* low quartz (SiO2), C-K pair (C_Si–K_i), charge +1, C1 symmetry: DFT (r2SCAN) (remark: may depend on the cell's size and k-points) average C–O bond length over 2 bonds to the defect C 1.359 angstrom, net μ_spin 0 μ_B
* monoclinic ZrO2 (space group P2_1/c, no. 14), C-Ti pair (C_O–Ti_Zr), charge +2, at a 3-fold site of O, C1 symmetry: DFT (r2SCAN) average C–O bond length over 2 bonds to the defect C 1.474 angstrom, net μ_spin 0 μ_B
* bixbyite In2O3 (space group Ia-3), Al on In's site next to C on O's site, charge +2, C1 symmetry: PBEsol at r²SCAN's lattice (remark: the structure may be metastable in r2SCAN) average C–O bond length over 2 bonds to the defect C 1.285 angstrom, average Al–O bond length over 3 bonds to the defect Al 1.783 angstrom
* monoclinic HfZrO4 (space group Pc, no. 7), C-Si pair (C_O–Si_Hf), polar orthorhombic phase, Hf and Zr in alternate (001) planes, charge +4, at a 4-fold site of O, C1 symmetry: HSE06 at r²SCAN's lattice average C–O bond length over 2 bonds to the defect C 1.272 angstrom, average Si–O bond length over 2 bonds to the defect Si 1.663 angstrom